| formula | space group | system | observed | method | remark | result |
|---|---|---|---|---|---|---|
| CaF2-type nickel disilicide | - | - | - | RPBE | - | elastic constant C44 66.37 GPa; Poisson's ratio (Hill average) 0.350; longitudinal speed of sound in a polycrystal 6.552 km/s; transverse speed of sound in a polycrystal 3.144 km/s; elastic Debye temperature 439.3 K |
| ordered GaP$_{0.5}$As$_{0.25}$Sb$_{0.25}$ | #111 | - | - | SevenNet-0 (machine-learned potential) | - | elastic constant C44 29.68 GPa; Poisson's ratio (Hill average) 0.316; Vickers hardness (empirical estimate) 3.863 GPa; longitudinal speed of sound in a polycrystal 4.452 km/s; transverse speed of sound in a polycrystal 2.311 km/s; elastic Debye temperature 269.6 K |
| fcc palladium | - | - | C44 71.7 GPa (fcc, 298 K), Poisson's ratio 0.39 (296 K, annealed), longitudinal speed of sound 4540 m/s, or 4.54 km/s (fcc, 293 K), transverse speed of sound 1900 m/s, or 1.9 km/s (fcc), Debye temperature 275 K (fcc, 298 K, calorimetric) | PW91 | - | elastic constant C44 63.86 GPa; Poisson's ratio (Hill average) 0.391; longitudinal speed of sound in a polycrystal 4.358 km/s; transverse speed of sound in a polycrystal 1.845 km/s; elastic Debye temperature 250.2 K |
| Cd1 Pb1 Si1 Te4 | #160 | - | - | SevenNet-l3i5 (machine-learned potential) | - | elastic constant C44 7.34 GPa; Poisson's ratio (Hill average) 0.369; longitudinal speed of sound in a polycrystal 2.725 km/s; transverse speed of sound in a polycrystal 1.240 km/s; elastic Debye temperature 133.2 K |
| ordered SrHf$_{0.5}$Ti$_{0.5}$O$_{3}$ | #123 | - | - | MACE-MPA-0 (machine-learned potential) | - | elastic constant C44 92.02 GPa |
| Cd1 Hg2 Te3 | #156 | with the lattice vectors of Hg$_{2}$ZnTe$_{3}$ | - | DFT-PBEsol | doubtful: the k-mesh, or the interpolation on it, may be too coarse | elastic constant C44 9.32 GPa; Poisson's ratio (Hill average) 0.415; longitudinal speed of sound in a polycrystal 3.038 km/s; transverse speed of sound in a polycrystal 1.155 km/s; elastic Debye temperature 122.5 K |
| Al2 As2 Ga1 N1 | #156 | - | - | PET-MAD-S 1.6 (machine-learned potential) | - | elastic constant C44 40.61 GPa; Poisson's ratio (Hill average) 0.300; Vickers hardness (empirical estimate) 6.268 GPa; longitudinal speed of sound in a polycrystal 5.805 km/s; transverse speed of sound in a polycrystal 3.102 km/s; elastic Debye temperature 390.4 K |
| Hf1 N3 Ta1 Ti1 | #156 | - | - | PET-OMAD-S (machine-learned potential) | - | elastic constant C44 196.5 GPa; Poisson's ratio (Hill average) 0.292; longitudinal speed of sound in a polycrystal 6.217 km/s; transverse speed of sound in a polycrystal 3.369 km/s; elastic Debye temperature 513.0 K |